Computed values

[r2SCANh] BaMn2O4 (space group I41/a): energy of formation = -2.37 eV per atom
[HSEsol] monoclinic K2ZnSb2Te5 (space group P2_1/m): computed band gap = 1.44 eV